{"compound": "α-Al₂O₃(0001) hydroxylated to 15.3 bridging OH/nm²", "system": "reaction O-H* + SnMe(NMe2)3 → O-SnMe(NMe2)2* + HNMe2 (first ligand exchange), 1.37 nm² cell", "method": "HSE06-D3(BJ)//r2SCAN+rVV10", "remark": "other bonds change too", "theoretical E_gap (thin slab, incl. surface states, after reaction, any gas product removed) [eV]": 4.75, "highest occupied orbital energy E_HOMO of the reacted slab (vacuum level at zero, any gaseous product desorbed) [eV]": -5.50, "lowest unoccupied eigenvalue of the final-state slab (E_vac = 0, any gas-phase product removed) [eV]": -0.75}
{"compound": "(0001)-oriented beta-Si₃N₄ with surface concentrations of 6.0 NH₂/nm2 and 6.0 NH/nm2", "system": "reaction N-ZrCl2(NH2)* + NH3 → N-ZrCl(NH2)2* + HCl (co-reactant's ligand exchange; following N-H* + ZrCl4 → N-ZrCl3* + HCl and then N-ZrCl3* + NH3 → N-ZrCl2(NH2)* + HCl; the grafted Zr is bonded to one N and three NH2 of the surface), 1.50 nm² cell", "method": "r2SCAN+rVV10", "theoretical E_gap (thin slab, incl. surface states, before reaction) [eV]": 3.49, "theoretical E_gap (thin slab, incl. surface states, after reaction, any gas product removed) [eV]": 3.96}
{"compound": "α-cristobalite SiO₂(101) with a single-silanol surface concentration of 4.9 × 10¹⁴ cm⁻²", "system": "reaction O-SiCl3* + OH → O-SiCl2(OH)* + Cl (ligand's substitution by a radical; following O-H* + SiCl4 → O-SiCl3* + HCl; the grafted Si is bonded to one O of the surface), 1.63 nm² cell", "method": "r2SCAN+rVV10", "theoretical E_gap (thin slab, incl. surface states, before reaction) [eV]": 6.62, "theoretical band gap E_g of the thin slab with surface states at the transition-state geometry [eV]": 2.40, "theoretical E_gap (thin slab, incl. surface states, after reaction, any gas product removed) [eV]": 6.56}
{"compound": "GaN(101̄0) with each surface Ga terminated by one F and each surface N by one H", "system": "etch step *GaF + HCl(g) → *GaF-Cl + H (on 1 N) (HCl splitting its H-Cl bond), 0.99 nm² cell", "method": "HSE06-D3(BJ)//r2SCAN+rVV10", "theoretical electronic gap of the starting thin slab model, counting surface states [eV]": 3.85, "highest occupied level of the slab relative to the vacuum level before reaction [eV]": -8.71, "energy of the lowest unoccupied state of the initial slab, referenced to vacuum [eV]": -4.86, "theoretical energy gap E_g of the thin slab with its surface states at the transition state [eV]": 3.85, "theoretical band gap of the thin slab with adsorbed products, including surface states [eV]": 3.84}
{"compound": "Si(100)-(2×1):OH,H (1 OH + 1 H per dimer, all OH on one side of the row)", "system": "reaction O-H* + Ta(NMe2)5 → O-Ta(NMe2)4* + HNMe2 (first ligand exchange), 1.18 nm² cell", "method": "HSE06-D3(BJ)//r2SCAN+rVV10", "remark": "its k-points omit Γ, so the gap may be too wide", "theoretical E_gap (thin slab, incl. surface states, before reaction) [eV]": 1.99, "highest occupied level of the slab relative to the vacuum level before the reaction [eV]": -5.25, "E_LUMO of the slab vs. vacuum (before the step) [eV]": -3.26, "theoretical band gap E_g of the thin slab with surface states at the transition-state geometry [eV]": 1.99, "theoretical E_gap (thin slab, incl. surface states, after reaction, any gas product removed) [eV]": 1.99, "highest occupied orbital energy E_HOMO of the reacted slab (vacuum level at zero, any gaseous product desorbed) [eV]": -4.69}